Computed values

According to hybrid DFT (HSE06), LaPS (Pnma) has a calculated E_g^dir of 1.29 eV and a calculated SOC-corrected band gap of 0.73 eV.
At the DFT (r2SCAN) level, TaMo10 (C2/m) shows a mean atoms-in-molecules (AIM) charge on Ta of 0.62 e and a mean atoms-in-molecules (AIM) charge on Mo of -0.06 e.